Q: What does a dielectric-dependent hybrid with spin–orbit coupling give for the interface of PbSnO3 with KNbO3 (substrate: Y0.5Bi0.5ScO3(001))?
A: The valence band lineup (PbSnO3 measured from KNbO3) is 0.397 eV, the computed bandgap of PbSnO3 is 3.19 eV and the computed bandgap of KNbO3 is 2.91 eV.